Simulation summary

## HfZrO4 in Pc, W on Hf's site next to Y on Hf's site, an ordered alloy, in its lowest form at each charge
HSE06 results
remark: the supercell may bias an open shell's anisotropy; not checked against measurements
(+1/0) charge transition level above the VBM at -1.5% hydrostatic volume change: 3.272 eV
(+1/0) charge transition level above the VBM at +1.5% hydrostatic volume change: 3.281 eV
(+1/0) charge transition level above the VBM at -2% biaxial strain in the (001) plane: 3.242 eV
ε(+1/0) − E_VBM under [100] uniaxial stress at -1% strain: 3.226 eV
ε(+1/0) − E_VBM under [100] uniaxial stress at +1% strain: 3.314 eV

## wurtzite BeO in P6_3mc, No. 186, substitutional boron impurity at the beryllium site adjacent to a substitutional boron impurity at the beryllium site, in its lowest form at each charge
HSE06 results
remark: the pair may not be bound; its two charges lie on unlike sites or axes; not checked against measurements
(+2/0) charge transition level above the VBM at -1.5% hydrostatic volume change: 6.118 eV
(+2/0) charge transition level above the VBM at +1.5% hydrostatic volume change: 5.995 eV
(+2/0) charge transition level above the VBM at -2% biaxial strain in the (001) plane: 6.191 eV
(+2/0) charge transition level above the VBM at +2% biaxial strain in the (001) plane: 5.808 eV
Fermi level above EV at which the stable charge state changes between +2 and 0, for the lowest-energy defect orientation at -1% strain under uniaxial stress along [100]: 6.034 eV
Fermi level above EV at which the stable charge state changes between +2 and 0, for the lowest-energy defect orientation at +1% strain under uniaxial stress along [100]: 5.935 eV

## cubic Y2O3 in Ia-3, No. 206, substitutional germanium impurity at the yttrium site adjacent to a substitutional silicon impurity at the yttrium site, in its lowest form at each charge
HSE06 results
remark: its two charges lie on unlike sites or axes; not checked against measurements
(+2/0) charge transition level above the VBM at -1.5% hydrostatic volume change: 3.448 eV
(+2/0) charge transition level above the VBM at +1.5% hydrostatic volume change: 3.253 eV
Ev-referenced +2/0 charge-state transition energy at -2% biaxial strain in the (001) plane, most favourable orientation: 3.496 eV
Ev-referenced +2/0 charge-state transition energy at +2% biaxial strain in the (001) plane, most favourable orientation: 3.232 eV
Fermi level above EV at which the stable charge state changes between +2 and 0, for the lowest-energy defect orientation at -1% strain under uniaxial stress along [110]: 3.378 eV
Fermi level above EV at which the stable charge state changes between +2 and 0, for the lowest-energy defect orientation at +1% strain under uniaxial stress along [110]: 3.352 eV

## m-ZrO2, substitutional chlorine impurity at the oxygen site adjacent to a substitutional niobium impurity at the zirconium site, in its lowest form at each charge
HSE06 results
remark: the supercell may bias an open shell's anisotropy; not checked against measurements
(+1/0) charge transition level above the VBM at -1.5% hydrostatic volume change: 4.004 eV
(+1/0) charge transition level above the VBM at +1.5% hydrostatic volume change: 3.957 eV
(+1/0) charge transition level above the VBM at -2% biaxial strain in the (001) plane: 4.118 eV
(+1/0) charge transition level above the VBM at +2% biaxial strain in the (001) plane: 3.902 eV
ε(+1/0) − E_VBM under [100] uniaxial stress at -1% strain: 4.009 eV
ε(+1/0) − E_VBM under [100] uniaxial stress at +1% strain: 3.932 eV

## tetragonal rutile SnO2, substitutional nitrogen impurity at the oxygen site adjacent to a substitutional antimony impurity at the tin site, in its lowest form at each charge
HSE06 results
remark: the supercell may bias an open shell's anisotropy; not checked against measurements
(+1/0) charge transition level above the VBM at -1.5% hydrostatic volume change: 1.758 eV
(+1/0) charge transition level above the VBM at +1.5% hydrostatic volume change: 1.775 eV
(+1/0) charge transition level above the VBM at -2% biaxial strain in the (001) plane: 1.768 eV
(+1/0) charge transition level above the VBM at +2% biaxial strain in the (001) plane: 1.771 eV
ε(+1/0) − E_VBM under [100] uniaxial stress at -1% strain: 1.770 eV
ε(+1/0) − E_VBM under [100] uniaxial stress at +1% strain: 1.770 eV

## sinoite (Si2N2O), nitrogen on the oxygen site adjacent to an oxygen vacancy, in its lowest form at each charge
HSE06 results
remark: the supercell may bias an open shell's anisotropy; its two charges lie on unlike sites or axes; not checked against measurements
(+1/0) charge transition level above the VBM at -1.5% hydrostatic volume change: 1.719 eV
(+1/0) charge transition level above the VBM at -2% biaxial strain in the (001) plane: 1.422 eV
ε(+1/0) − E_VBM under [100] uniaxial stress at -1% strain: 1.729 eV

## 3C-GaP, substitutional zinc impurity at the gallium site adjacent to an interstitial hydrogen atom, in its lowest form at each charge
HSE06 results
remark: the pair may not be bound; not checked against measurements
(0/-2) charge transition level above the VBM at -1.5% hydrostatic volume change: 1.952 eV
(0/-2) charge transition level above the VBM at +1.5% hydrostatic volume change: 2.002 eV
Ev-referenced 0/-2 charge-state transition energy at +2% biaxial strain in the (001) plane, most favourable orientation: 1.882 eV
Fermi level above EV at which the stable charge state changes between 0 and -2, for the lowest-energy defect orientation at -1% strain under uniaxial stress along [110]: 1.908 eV
Fermi level above EV at which the stable charge state changes between 0 and -2, for the lowest-energy defect orientation at +1% strain under uniaxial stress along [110]: 1.957 eV

## CuAu-type In0.5Ga0.5As, substitutional tin impurity at the indium site adjacent to an indium vacancy, an ordered alloy, in its lowest form at each charge
HSE06 results
remark: the spin is unsure; not checked against measurements
(0/-1) charge transition level above the VBM at -1.5% hydrostatic volume change: 0.178 eV
(0/-1) charge transition level above the VBM at +1.5% hydrostatic volume change: 0.245 eV
(0/-1) charge transition level above the VBM at -2% biaxial strain in the (001) plane: 0.131 eV
CTL (0/-1) from the valence band edge at -1% strain, uniaxial loading along [100] of the tetragonal unit cell, most favourable orientation: 0.128 eV
CTL (0/-1) from the valence band edge at +1% strain, uniaxial loading along [100] of the tetragonal unit cell, most favourable orientation: 0.186 eV

## α-quartz SiO2, substitutional gallium impurity at the silicon site adjacent to a substitutional nitrogen impurity at the oxygen site, in its lowest form at each charge
HSE06 results
remark: the supercell may bias an open shell's anisotropy; not checked against measurements
(0/-1) charge transition level above the VBM at -1.5% hydrostatic volume change: 2.956 eV
(0/-1) charge transition level above the VBM at +1.5% hydrostatic volume change: 2.970 eV
(0/-1) charge transition level above the VBM at -2% biaxial strain in the (001) plane: 2.950 eV
(0/-1) charge transition level above the VBM at +2% biaxial strain in the (001) plane: 2.967 eV
Fermi level above EV at which the stable charge state changes between 0 and -1, for the lowest-energy defect orientation at -1% strain under uniaxial stress along [100]: 2.974 eV
Fermi level above EV at which the stable charge state changes between 0 and -1, for the lowest-energy defect orientation at +1% strain under uniaxial stress along [100]: 2.967 eV

## hafnon (HfSiO4), substitutional fluorine impurity at the oxygen site adjacent to a substitutional lanthanum impurity at the hafnium site, in its lowest form at each charge
HSE06 results
remark: the supercell may bias an open shell's anisotropy; not checked against measurements
(+1/0) charge transition level above the VBM at -1.5% hydrostatic volume change: 0.268 eV
(+1/0) charge transition level above the VBM at +1.5% hydrostatic volume change: 0.308 eV
(+1/0) charge transition level above the VBM at -2% biaxial strain in the (001) plane: 0.358 eV
(+1/0) charge transition level above the VBM at +2% biaxial strain in the (001) plane: 0.226 eV
Fermi level above EV at which the stable charge state changes between +1 and 0, for the lowest-energy defect orientation at -1% strain under uniaxial stress along [100]: 0.317 eV
Fermi level above EV at which the stable charge state changes between +1 and 0, for the lowest-energy defect orientation at +1% strain under uniaxial stress along [100]: 0.289 eV

## 4H-SiC in P63mc, O on C's site next to S on C's site, in its lowest form at each charge
HSE06 results
remark: its two charges lie on unlike sites or axes; not checked against measurements
(+1/0) charge transition level above the VBM at -1.5% hydrostatic volume change: 2.995 eV
(+1/0) charge transition level above the VBM at +1.5% hydrostatic volume change: 2.860 eV
Fermi level above EV at which the stable charge state changes between +1 and 0, for the lowest-energy defect orientation at -1% strain under uniaxial stress along [100]: 2.940 eV
Fermi level above EV at which the stable charge state changes between +1 and 0, for the lowest-energy defect orientation at +1% strain under uniaxial stress along [100]: 2.882 eV

## zinc-blende GaAs, gallium on the arsenic site adjacent to an arsenic vacancy, in its lowest form at each charge
HSE06 results
(+1/0) charge transition level above the VBM at -1.5% hydrostatic volume change: 0.315 eV
Ev-referenced +1/0 charge-state transition energy at -2% biaxial strain in the (001) plane, most favourable orientation: 0.183 eV
Fermi level above EV at which the stable charge state changes between +1 and 0, for the lowest-energy defect orientation at -1% strain under uniaxial stress along [110]: 0.355 eV
Fermi level above EV at which the stable charge state changes between +1 and 0, for the lowest-energy defect orientation at +1% strain under uniaxial stress along [110]: 0.516 eV

## diamond cubic Si in Fd-3m, No. 227, substitutional gallium adjacent to an interstitial nickel atom, in its lowest form at each charge
HSE06 results
(0/-1) charge transition level above the VBM at -1.5% hydrostatic volume change: 0.630 eV
(0/-1) charge transition level above the VBM at +1.5% hydrostatic volume change: 0.695 eV
Ev-referenced 0/-1 charge-state transition energy at -2% biaxial strain in the (001) plane, most favourable orientation: 0.560 eV
Ev-referenced 0/-1 charge-state transition energy at +2% biaxial strain in the (001) plane, most favourable orientation: 0.568 eV
Fermi level above EV at which the stable charge state changes between 0 and -1, for the lowest-energy defect orientation at -1% strain under uniaxial stress along [110]: 0.610 eV
Fermi level above EV at which the stable charge state changes between 0 and -1, for the lowest-energy defect orientation at +1% strain under uniaxial stress along [110]: 0.647 eV

## BN in F-43m, Si on B's site next to a vacancy of N, in its lowest form at each charge
HSE06 results
remark: not checked against measurements
(+2/+1) charge transition level above the VBM at -1.5% hydrostatic volume change: 2.515 eV
(+2/+1) charge transition level above the VBM at +1.5% hydrostatic volume change: 2.617 eV
Ev-referenced +2/+1 charge-state transition energy at -2% biaxial strain in the (001) plane, most favourable orientation: 2.213 eV
Ev-referenced +2/+1 charge-state transition energy at +2% biaxial strain in the (001) plane, most favourable orientation: 2.386 eV
Fermi level above EV at which the stable charge state changes between +2 and +1, for the lowest-energy defect orientation at -1% strain under uniaxial stress along [110]: 2.446 eV
Fermi level above EV at which the stable charge state changes between +2 and +1, for the lowest-energy defect orientation at +1% strain under uniaxial stress along [110]: 2.491 eV

## monoclinic HfO2 in P21/c, N on O's site next to Nb on Hf's site, in its lowest form at each charge
HSE06 results
remark: the pair may not be bound; the supercell may bias an open shell's anisotropy; its two charges lie on unlike sites or axes; not checked against measurements
(-1/-2) charge transition level above the VBM at -1.5% hydrostatic volume change: 4.996 eV
(-1/-2) charge transition level above the VBM at +1.5% hydrostatic volume change: 4.810 eV
(-1/-2) charge transition level above the VBM at -2% biaxial strain in the (001) plane: 5.065 eV
(-1/-2) charge transition level above the VBM at +2% biaxial strain in the (001) plane: 4.740 eV
ε(-1/-2) − E_VBM under [100] uniaxial stress at -1% strain: 4.955 eV
ε(-1/-2) − E_VBM under [100] uniaxial stress at +1% strain: 4.830 eV

## beta-Ga2O3, substitutional carbon impurity at the oxygen site adjacent to a substitutional zinc impurity at the gallium site, in its lowest form at each charge
HSE06 results
remark: the supercell may bias an open shell's anisotropy; not checked against measurements
(+3/0) charge transition level above the VBM at -1.5% hydrostatic volume change: 2.928 eV
(+3/0) charge transition level above the VBM at +1.5% hydrostatic volume change: 2.938 eV
(+3/0) charge transition level above the VBM at -2% biaxial strain in the (001) plane: 2.987 eV
(+3/0) charge transition level above the VBM at +2% biaxial strain in the (001) plane: 2.784 eV
ε(+3/0) − E_VBM under [100] uniaxial stress at -1% strain: 2.957 eV
ε(+3/0) − E_VBM under [100] uniaxial stress at +1% strain: 2.906 eV